DFT results

r2SCAN+rVV10 predicts that Sr2DyTaO6 [P21/c] has a mass density of 7.30 g cm⁻³ and an E_compound − E_competing phases of -48 meV atom⁻¹.

DFT-r2SCAN predicts that Mn3Ni7Ge2 [I4/mmm] has a mass density of 8.46 g cm⁻³, an E_compound − E_competing phases of 26 meV atom⁻¹, a cohesive energy of the solid of 4.42 eV per atom and a N(E_F) of 0.42 per eV per atom.